DFT results

Within DFT-LDA, monoclinic At2Br in C2 is found to have a lowest zone-center optical phonon frequency (negative if imaginary) of 18.03 cm^-1.
Within GGA-PBEsol, trigonal Ga3Al2SbN3As3 in P31m is found to have a lowest zone-center optical phonon frequency (negative if imaginary) of 23.23 cm^-1.
Within GGA-PBEsol, Sr2Cu2Zn in Immm is found to have a lowest zone-center optical phonon frequency (negative if imaginary) of 83.16 cm^-1.
monoclinic Ca2RhF8 in C2/m was studied in GGA-PBEsol, where its lowest zone-center optical phonon frequency (negative if imaginary) equals 101.0 cm^-1.
hexagonal Ti2Mn3Si in P63/mmc was studied in PET-OMat-S (machine-learned potential), where its lowest zone-center optical phonon frequency (negative if imaginary) equals 143.0 cm^-1.
orthorhombic Pb2CdS3 in Cmcm was studied in GGA-PBEsol, where its lowest zone-center optical phonon frequency (negative if imaginary) equals -56.95 cm^-1.
tetragonal YRh2Zn4 in P42/mnm was studied in PET-OMat-S (machine-learned potential), where its lowest zone-center optical phonon frequency (negative if imaginary) equals 36.90 cm^-1.
orthorhombic Hf3ZrCo2 in Pmc21 was studied in PET-OMat-S (machine-learned potential), where its lowest zone-center optical phonon frequency (negative if imaginary) equals 58.08 cm^-1.
Within PET-OMat-S (machine-learned potential), hexagonal Hf2IrAl3 in P63/mmc is found to have a lowest zone-center optical phonon frequency (negative if imaginary) of 63.63 cm^-1.
Within GGA-PBEsol, cubic TiAuZn2 in F-43m is found to have a lowest zone-center optical phonon frequency (negative if imaginary) of 120.5 cm^-1.
Within rVV10, monoclinic NbFe2Te3 in P21/m is found to have a lowest zone-center optical phonon frequency (negative if imaginary) of 53.60 cm^-1.
hexagonal HfZrSn in P-62m was studied in GGA-PBEsol, where its lowest zone-center optical phonon frequency (negative if imaginary) equals 68.43 cm^-1.
Within GGA-PBEsol, rhombohedral La2Pd6B in R-3m is found to have a lowest zone-center optical phonon frequency (negative if imaginary) of 69.45 cm^-1.
Within GGA-PBEsol, tetragonal Sr4ZnIn3 in P4/mmm is found to have a lowest zone-center optical phonon frequency (negative if imaginary) of 45.39 cm^-1.
rhombohedral AgCuZn2 in R-3m was studied in MACE-MPA-0 (machine-learned potential), where its lowest zone-center optical phonon frequency (negative if imaginary) equals 56.56 cm^-1.
Within GGA-PBEsol, hexagonal MoRu2Co in P-6m2 is found to have a lowest zone-center optical phonon frequency (negative if imaginary) of 103.3 cm^-1.
Within EAM (force field), rhombohedral TiCoAl2 in R-3m is found to have a lowest zone-center optical phonon frequency (negative if imaginary) of 72.68 cm^-1.
Within PET-OMat-S (machine-learned potential), monoclinic Nb5TiC6 in C2/m is found to have a lowest zone-center optical phonon frequency (negative if imaginary) of 119.7 cm^-1.
monoclinic MgCdZn2Se4 in Cm was studied in PET-OMat-S (machine-learned potential), where its lowest zone-center optical phonon frequency (negative if imaginary) equals 44.54 cm^-1.
Within SevenNet-0 (machine-learned potential), hexagonal V4AuC2S in P-6m2 is found to have a lowest zone-center optical phonon frequency (negative if imaginary) of 66.19 cm^-1.
Within GGA-PBEsol, trigonal Ti5V7 in P-3m1 is found to have a lowest zone-center optical phonon frequency (negative if imaginary) of -39.68 cm^-1.
Within SevenNet-l3i5 (machine-learned potential), orthorhombic Ir3CoSi2 in Pmc21 is found to have a lowest zone-center optical phonon frequency (negative if imaginary) of 70.62 cm^-1.
monoclinic CuInGa3 in P21/m was studied in PET-OMat-S (machine-learned potential), where its lowest zone-center optical phonon frequency (negative if imaginary) equals 38.75 cm^-1.
rhombohedral Pd7Ag6 in R-3m was studied in PET-MAD-S 1.6 (machine-learned potential), where its lowest zone-center optical phonon frequency (negative if imaginary) equals 32.11 cm^-1.